Computed values

Q: What does r2SCAN+rVV10 give for the reaction BuSH → SBu* + H* (by S-H scission; BuSH = butanethiol) on wurtzite CoO(0001) with 5.7 bridging OH per nm² (a model of cobalt's native oxide) (1.40 nm² cell) (remark: not checked against measurements)?
A: The reaction energy to the adsorbed products relative to the separated reactants (annealed surface) is -1.64 eV.

Q: What does ωB97M-V//ωB97X-D3(BJ) give for gaseous IrMeCl3 (name: trichloro(methyl)iridium)?
A: The ΔE_relax (cation, neutral geometry → cation geometry) is -0.53 eV.

Q: What does r²SCAN give for a Zn atom (bonded to 4 O; 3.26 Å from the defect) at interstitial H (charge +1; as a hydroxyl; nearest metals Ga at 2.3 Å, Zn at 2.4 Å, Ga at 2.8 Å, In at 3.1 Å and Zn at 3.2 Å) in In-Ga-Zn oxide (amorphous, 4:2:3 metal atomic ratio) (remark: not checked against measurements; a learned potential made the glass; without the cell's charged background, about 0.2 eV higher per unit of positive charge; with the core hole its sign may differ)?
A: The Zn 1s binding energy shift in the initial-state approximation, relative to the Zn mean in the pristine film is 0.35 eV and the change in the atom's initial-state Zn 1s binding energy on introducing the defect is -0.03 eV.

Task: estimate the r2SCAN+rVV10 on rescaled rev-vdW-DF2 geometries result for substitutional Zr at the Sc site 2.6 Å below the Al/Sc-terminated Al3Sc(111) surface (remark: the same calculation in rev-vdW-DF2 missed its lab check on pure metals).
Answer: energy to replace one scandium atom with zirconium using the elemental solids as reservoirs -0.26 eV and impurity segregation energy, E(this site) − E(same site type 4.9 Å deep) -0.02 eV